Simulation summary

When LiHgReO4 (F-43m) is calculated with r2SCAN meta-GGA, the net spin moment is 0.00 Bohr magnetons per atom.